First-principles data

crystal	space group	functional	lowest photon energy with direct absorption coefficient α_dir ≥ 10 μm⁻¹ [eV]	direct absorption coefficient at 589 nm [per μm]	ideal solar cell efficiency for a 0.5 μm thick absorber with direct absorption only [%]
Cs2PoCl6	#225	r2SCAN+rVV10 shifted to the HSE06 gap	4.34	0.00	0.0
K4U3NbO12	#229	r2SCAN+U shifted to the HSE06 gap	4.82	0.00	0.1